DFT results

1. cubic diamond (carbon), Ru substitutional (Ru_C), charge +1, spin 1/2, about D2d symmetry, nucleus: C with 4 C at 1.54 to 1.56 Å, 2.96 Å from the atom with the most spin, mean of 8 alike: HSE06 principal ¹³C hyperfine value (smallest in size) 0.06 MHz, principal ¹³C hyperfine value (middle in size) -1.87 MHz, principal ¹³C hyperfine value (largest in size) -1.96 MHz, core-polarization part of the isotropic ¹³C hyperfine coupling 0.18 MHz
2. zinc-blende silicon carbide, Cu-for-Si substitution (Cu_Si), 3C polytype, charge -1, spin 1, about C3v symmetry, nucleus: C with 4 Si at 1.87 to 1.90 Å, 4.8 Å from the atom with the most spin, mean of 3 alike: HSE06 principal ¹³C hyperfine value (smallest in size) 1.70 MHz, principal ¹³C hyperfine value (middle in size) 1.74 MHz, principal ¹³C hyperfine value (largest in size) 4.69 MHz, core-polarization part of the isotropic ¹³C hyperfine coupling -0.93 MHz